| Crystal | Space group | Theory | Result |
|---|---|---|---|
| Rb2(AsF6)F2 | C2/m | r2SCAN | average partial charge on rubidium by Bader partitioning 0.94 e; average partial charge on arsenic by Bader partitioning 3.27 e; average partial charge on fluorine by Bader partitioning -0.64 e |
| NiB12H12 | C2/c | r2SCAN+rVV10 | nearest-neighbour B–H distance 1.18 Å; nearest-neighbour Ni–H distance 1.91 Å |
| monoclinic hafnium titanium nitride (HfTi5N6) | C2/m | r2SCAN | daylight transmittance of a 10 nm film 71 %; width of the photon-energy range with hyperbolic dispersion 0.00 eV; mean ε2 over 800–2500 nm (interband only, no Drude term) 12 |
| Ba12Ga7O | R-3 | r2SCAN | Bader volume averaged over Ba sites 36.0 Å^3; Bader volume averaged over Ga sites 44.6 Å^3; Bader volume averaged over O sites 17.5 Å^3 |
| tetragonal ordered Hf0.5Ti0.5FeIrGa | P-4m2 | r2SCAN | volume per atom 13.9 Å³ per atom |
| monoclinic MnAu6Zn2 intermetallic | C2/c | r2SCAN | density of states at the Fermi energy 0.23 per eV per atom |
| Ag3Ga2Al | Pmmn | r2SCAN | density of states at the Fermi energy 0.25 per eV per atom |
| monoclinic barium lanthanum iron oxide (Ba2LaFeO5) | P21/c | r2SCAN+U | elastic stiffness constant C46 -3.9 GPa |